## SiO2 (amorphous, ordinary density, from bond switching), one H2O molecule, lowest-energy interstitial site of one cell, centre 2.11 Å from the nearest pristine host atom, shortest contact with the host H···O 1.83 Å
r2SCAN on r2SCAN+rVV10 geometries results
remark: not checked against measurements; the glass is a bond-switching model
solution energy (from the free gas, negative if bound): -0.42 eV

## Cl-covered Si(001)-2×1, reaction H(g) + Cl* → HCl(g) (abstraction by a radical) at a surface Si atom, 2.36 nm² cell
HSE06-D3(BJ)//r2SCAN+rVV10 with a CCSD(T) cluster correction results
remark: r2SCAN+rVV10 missed its lab check on barriers
activation barrier (from the adsorbed state): 0.52 eV
transition-state energy (relative to the separated reactants): 0.50 eV
reverse barrier (from the adsorbed products): 1.04 eV
overall barrier (largest rise from any state to a later one, desorption included): 0.52 eV

## I–H bond scission in adsorbed HI on Mo(110) with an I precoverage of 6.2 × 10^14 cm⁻², lateral cell area: 1.12 nm²
rev-vdW-DF2 results
remark: this method missed its lab check on clean surfaces' barriers
activation barrier from the adsorbed reactant: 0.12 eV
reverse activation barrier from the separately adsorbed products: 2.24 eV

## clean W(110), reaction [C4H10O3Si]H* + MoCl5 → [C4H10O3Si]MoCl4* + HCl at a full inhibitor layer of butyltrihydroxysilane (bound by Si(nBu)(OH)3 → SiC4H11O3* + ½ H2; 5.4 per nm²), 1.48 nm² surface unit cell, gas-phase pressure of 10 Pa
transition-state theory on r2SCAN+rVV10 results
remark: not checked against measurements; each molecule is taken to wait as the bound ion; from a constrained structure, not a true saddle; the adsorbed precursor is ionized, so this holds only at about one per cell; with estimated vibrations
log10 of the net rate per site in s⁻¹, ignoring competing reactions (250 °C): -10.6
log10 of the net rate per site in s⁻¹, ignoring competing reactions (400 °C): -5.9
log10 of the net rate per site in s⁻¹, ignoring competing reactions (550 °C): -4.8

## InGaZnO4 (amorphous), O atom (bonded to 2 In and 1 Ga; 3.13 Å from the defect) at an O vacancy holding two H (charge 0; as two H on metals; the missing O was bonded to 1 In, 1 Ga and 1 Zn; nearest metals Ga at 1.8 Å, Zn at 2.2 Å, In at 2.3 Å, Zn at 2.8 Å and Ga at 3.6 Å)
LAK on r2SCAN geometries results
remark: such values missed their lab check; a learned potential made the glass; includes a lasting rearrangement of the glass
quadrupole coupling C_Q of ¹⁷O: 6.04 MHz

## O-vacancy defect near the interface of an amorphous SiO2 film on amorphous InGaZnO4 (model #2), z = 0.5 Å into a-InGaZnO4 (z = 0 at interface 2), bonding neighbors: 2 In, 1 Si, EF = 0 at the a-InGaZnO4 VBM, O2 molecules as chemical potential reference
hybrid DFT (HSE06) results
remark: one site in one model; not checked against measurements
formation energy (charge +1): 3.02 eV
formation energy (charge 0): 4.82 eV

## wurtzite-structure ZnO with 33.3% of its cation sites occupied by Mg, (0001)-oriented film at +3% epitaxial strain, biaxial, one Zn32Mg16O48 special quasirandom structure, uniform switching through the hexagonal layered (h-BN-type) phase
DFT (LDA) results
spontaneous polarization (half the charge switched along c): 69.4 μC/cm²

## SiH2(NEt2)2 adsorbed on bare monoclinic ZrO2(-111), 0.75 intact molecules per nm²
r2SCAN+rVV10 results
net Bader charge on the adsorbate: 0.19 e
vacuum level shift on adsorption: -0.54 eV

## the reaction (CH3)2NNH2* → N(CH3)2* + NH2* on Mo/N-terminated β-Mo2N(001)
r2SCAN+rVV10//rev-vdW-DF2 results
remark: not checked against measurements
reaction energy (each species adsorbed separately): -1.93 eV

## bare (001) surface of the monoclinic polymorph of WO3, ordered monolayer of the phosphonic acid C6H7O3P (R-PO(OH)2 → RPO3H* + H*, R = phenyl, H* on a surface anion), 1.84 molecules per square nanometre, with 1 in the computational cell
r2SCAN+rVV10 on rev-vdW-DF2 geometries results
remark: this kind of calculation missed its lab check; such changes were mostly too negative; protons moved, so the layer isn't quite the equation's product
change in work function on coating (the step in the vacuum level, with no band bending): -1.25 eV

## amorphous indium gallium zinc oxide with an atomic ratio of In:Ga:Zn = 4:2:3, Ga atom (bonded to 4 O at 1.79 to 1.94 Å), no defects, quench #5
DFT (r2SCAN) results
remark: such values missed their lab check; a learned potential made the glass
quadrupole coupling C_Q of ⁷¹Ga: -23.4 MHz
field-gradient asymmetry η: 0.87

## gas-phase reaction GaCl2(NEtMe) → GaCl(NEtMe) + Cl
CCSD(T)//PBE0-D3(BJ) results
remark: not checked against measurements
bond dissociation enthalpy at 298 K: 422.9 kJ/mol